When B hopping along O-Si⁴⁺-O at a Si(111)/SiO2 interface, model E (around 10: Si-O-Si 135° and 172°) is calculated with hybrid DFT (HSE06), the formation energy E_f relative to the atom in bulk crystalline Si is 3.01 eV, the E_final − E_initial for the jump is -0.447 eV and the migration barrier is 0.803 eV.

When Si hopping along Si¹⁺-Si³⁺-O at a Si(001)/SiO2 interface, model A (entry 6: Si-Si 2.38 Å, Si-O-Si 134°) is calculated with PET-MAD (a learned potential), the formation energy E_f relative to the atom in bulk crystalline Si is 2.97 eV and the migration barrier is 1.24 eV.

We ran r²SCAN (VASP, relaxed, arrangements: 3, test path: True) on the germanium hop along the Si¹⁺–O–Si⁴⁺ bridge in model D of the interface between silicon (110) and SiO2 (crossing path 11, Si–O–Si bond angle of 130°) and found that its formation energy E_f relative to the atom in bulk crystalline Si is 3.43 eV and its migration barrier is 0.758 eV.

We ran PET-MAD (a learned potential) on Si hopping along O-Si⁴⁺-S(for O) at a Si(001)/SiO2 interface, model A (around 32: Si-O-Si 167° and 165°) at -5.0% strain and found that its formation energy E_f relative to the atom in bulk crystalline Si is 4.49 eV and its migration barrier is 0.211 eV.

We ran PET-MAD (a learned potential) on As diffusion via the O–Si⁴⁺–O path at the SiO2/Si(111) interface (model A, around site 1, ∠Si–O–Si = 117° and 117°) and found that its formation energy E_f relative to the atom in bulk crystalline Si is 3.95 eV and its E_final − E_initial for the jump is -0.120 eV.

We ran r²SCAN (CP2K, relaxed) on the jump of potassium along O–Si(IV)–O around site 16 in model D of amorphous SiO2 (∠Si–O–Si = 115° and 123°) and found that its formation energy E_f relative to the atom in bulk crystalline Si is -5.23 eV and its E_final − E_initial for the jump is 0.822 eV.

When antimony moving along the O-Pb-O linkage formed by lead substitution for Si⁴⁺ in model A of the amorphous SiO2 network (around site 53, Si-O-Si angles of 132° and 145°) is calculated with PET-MAD (a learned potential), the formation energy E_f relative to the atom in bulk crystalline Si is -0.663 eV and the E_final − E_initial for the jump is 1.01 eV.

We ran PET-MAD (a learned potential) on one cesium atom moving along the Al-O-Si⁴⁺ linkage (one Si⁴⁺ replaced by Al) in the amorphous SiO2 network (model A, across 1, 119° Si-O-Si angle) and found that its formation energy E_f relative to the atom in bulk crystalline Si is -10.3 eV and its E_final − E_initial for the jump is -0.136 eV.

When O hopping along Si⁰-Si³⁺-NH(for O) at a Si(001)/SiO2 interface, model B (entry 54: Si-Si 2.34 Å, Si-O-Si 153°) at +2.0% strain is calculated with hybrid DFT (HSE06), the formation energy E_f relative to the atom in bulk crystalline Si is -1.05 eV and the E_final − E_initial for the jump is 3.69 eV.

We ran PET-MAD (a learned potential) on the O–Si(IV)–O hopping pathway for phosphorus at the interface between Si(110) and SiO2 at an applied strain of +2.4% (structure C, around site 5, Si–O–Si bridges of 129° and 154°) and found that its formation energy E_f relative to the atom in bulk crystalline Si is 3.74 eV and its E_final − E_initial for the jump is -0.697 eV.

When Ar hopping along O-Si⁴⁺-O in large amorphous SiO2, model A (around 18: Si-O-Si 121° and 139°) is calculated with r²SCAN (CP2K, relaxed, mesh: 1), the formation energy E_f relative to the atom in bulk crystalline Si is -6.74 eV and the E_final − E_initial for the jump is -0.149 eV.

We ran PET-MAD (a learned potential) on Si hopping along O-Ge(for Si⁴⁺)-O at a Si(110)/SiO2 interface, model A (around 8: Si-O-Si 129° and 153°) at -0.1% strain and found that its formation energy E_f relative to the atom in bulk crystalline Si is 2.23 eV and its E_final − E_initial for the jump is 0.0414 eV.

When C diffusion via the O–Si⁴⁺–O path at the SiO2/Si(001) interface (model A, around site 19, ∠Si–O–Si = 144° and 155°) is calculated with hybrid DFT (HSE06), the formation energy E_f relative to the atom in bulk crystalline Si is 3.47 eV and the E_final − E_initial for the jump is 1.10 eV.

We ran PET-MAD (a learned potential) on Ba migration along O-Si⁴⁺-O at the Si(111)/SiO2 interface under -2.4% strain (model A, around site 22, Si-O-Si angles 141° and 128°) and found that its formation energy E_f relative to the atom in bulk crystalline Si is -4.06 eV and its E_final − E_initial for the jump is -0.0198 eV.

We ran hybrid DFT (HSE06) on the Si¹⁺–O–Si⁴⁺ hop of thallium in model A of the interface between (110) silicon and SiO2 (crossing path 33, Si–O–Si bond angle of 160°) subjected to -4.5% strain (remark: the structure didn't stay intact) and found that its formation energy E_f relative to the atom in bulk crystalline Si is 1.10 eV and its E_final − E_initial for the jump is 3.49 eV.

When Si hopping along Si⁰-Si²⁺-NH(for O) at a rough Si(001)/SiO2 interface (entry 27: Si-Si 2.45 Å, Si-O-Si 142°) at +1.0% strain is calculated with r²SCAN (VASP, relaxed, arrangements: 3), the formation energy E_f relative to the atom in bulk crystalline Si is 3.15 eV and the E_final − E_initial for the jump is -0.666 eV.

When Si hopping along Si⁰-C(for Si²⁺)-O at a Si(001)/SiO2 interface, model B (entry 12: Si-Si 2.34 Å, Si-O-Si 138°) at +1.0% strain is calculated with PET-MAD (a learned potential), the formation energy E_f relative to the atom in bulk crystalline Si is 3.57 eV and the E_final − E_initial for the jump is -3.36 eV.

When the Be atom diffusing along Si⁰–Si²⁺–O at the interface of SiO2 with (001)-oriented Si (model A, entry no. 15, Si–Si length 2.34 Å, Si–O–Si angle 138°) is calculated with PET-MAD (a learned potential), the formation energy E_f relative to the atom in bulk crystalline Si is 0.287 eV and the migration barrier is 1.35 eV.

We ran PET-MAD (a learned potential) on O migration along the Si⁴⁺–O–Si⁴⁺ bridge in a-SiO2 (model C, across 46, Si–O–Si bond angle 162°) and found that its formation energy E_f relative to the atom in bulk crystalline Si is 4.99 eV and its E_final − E_initial for the jump is -6.1e-05 eV.

We ran r²SCAN (VASP, relaxed) on Sb migration along Si⁴⁺-O-Si⁴⁺ in amorphous SiO2 (model A, across site 1, Si-O-Si angle 119°) and found that its formation energy E_f relative to the atom in bulk crystalline Si is 3.17 eV and its E_final − E_initial for the jump is -0.348 eV.

When an atom of lead moving along the Si(III)-O-Si(IV) bridge (no. 18, bridging angle 143°) at the model A interface of silicon (110) and SiO2 under an applied strain of -3.0% is calculated with PET-MAD (a learned potential), the formation energy E_f relative to the atom in bulk crystalline Si is 1.48 eV and the E_final − E_initial for the jump is 0.128 eV.

When O hopping along Si³⁺-BH(for O)-Ge(for Si³⁺) at a Si(110)/SiO2 interface, model D (across 13: Si-O-Si 137°) is calculated with PET-MAD (a learned potential), the formation energy E_f relative to the atom in bulk crystalline Si is -1.87 eV and the E_final − E_initial for the jump is 1.03 eV.

We ran PET-MAD (a learned potential) on the jump of sodium along O–Si(IV)–O around site 18 in model D of amorphous SiO2 (∠Si–O–Si = 116° and 148°) and found that its formation energy E_f relative to the atom in bulk crystalline Si is -4.25 eV and its E_final − E_initial for the jump is 1.65 eV.